r²SCAN run on Ta3SiC [Cmcm] finished: magnetization M = 0.00 μ_B/atom
LDA run on Ti2Ni [Fd-3m] finished: magnetization M = 0.00 μ_B/atom
r²SCAN run on YPt5As [P4/mmm] finished: magnetization M = 0.00 μ_B/atom
r²SCAN run on CrNbO4 (chromium orthoniobate) [Pbcn] finished: magnetization M = 0.00 μ_B/atom
r2SCAN+U run on Li12MgFe3(HPO4)4(PO4)4 [P-1] (remark: the magnetic order is undecided) finished: magnetization M = 0.07 μ_B/atom
r2SCAN+U run on Sr3HgV12O32 [C2/m] (remark: the magnetic order is undecided) finished: magnetization M = 0.04 μ_B/atom
r²SCAN run on α-PbBiVO5 finished: magnetization M = 0.00 μ_B/atom
HSE06 run on SrSi2O5 [Cmce] finished: magnetization M = 0.00 μ_B/atom
HSE06+D3 run on Bi2SnTe4 [R-3m] finished: magnetization M = 0.00 μ_B/atom
r2SCAN+rVV10 run on Fe4Co [I4/mmm] finished: magnetization M = 2.48 μ_B/atom
r²SCAN run on fcc thorium finished: magnetization M = 0.00 μ_B/atom
r²SCAN run on AgCdInPo3 [Cm] finished: magnetization M = 0.00 μ_B/atom
r2SCAN+rVV10 run on RbCd2Cl5 [Cmcm] finished: magnetization M = 0.00 μ_B/atom
r2SCAN+rVV10 run on MgSi2B2O8 [P-1] finished: magnetization M = 0.00 μ_B/atom
r2SCAN+rVV10 run on V2Se [P4/nmm] (remark: the magnetic order is undecided) finished: magnetization M = 0.00 μ_B/atom
r2SCANh run on Ca8Mg8SiO4(AsO4)7F8 [C2] (remark: the magnetic order is undecided) finished: magnetization M = 0.02 μ_B/atom